Simulation summary

Y2Pt3ZnGa4 in P-4m2, neutral Ga vacancy (site 3 of 3), 30-atom cell, from the pure elements by DFT (PBEsol) -> formation energy 1.6 eV
rhombohedral GeAs2Te4 in R-3m, Ir_Ge defect, site fraction 1/4 by hybrid DFT (HSE06) -> calculated widest gap near the Fermi level 0.496 eV, calculated gap between filled and empty levels 0.000 eV